DFT results

| Crystal | Symmetry | Method | Remark | V2Ir3Al–V2Ir3In mixing energy (P4/mmm endmembers as reference) [meV per atom] |
|---|---|---|---|---|
| tetragonal InAlIr6V4 | I4/mmm, #139 | SCAN | doubtful: it includes the strain energy of another functional's geometry | 41.68 |